Q: What does HSE give for the Ni$_{\mathrm{Mg}}$ defect in ordered Mg$_{0.75}$Cd$_{0.25}$Te in P-43m (ordered alloy) (remark: this method missed its lab check on levels)?
A: The ZPL position for hole capture by a center of charge -1 is 1.68 eV, the E$_{rel}$ (h⁺ capture at q = -1) is 0.20 eV, the average phonon energy for hole capture in charge state -1 is 24 meV, the Huang–Rhys factor (lower bound) for hole capture in the -1 charge state is 8.6, the classical hole capture barrier (q = -1) is 2.68 eV and the emission peak energy for radiative hole capture in charge state -1 is 1.48 eV.